First-principles data

According to PET-MAD-S 1.6 (machine-learned potential), HfZrTi2Ge4 in Pmm2 (superlattice with a 1 + 1 repeat) has a shear modulus (VRH average) of 34.32 GPa and a VRH Young's modulus of 93.49 GPa.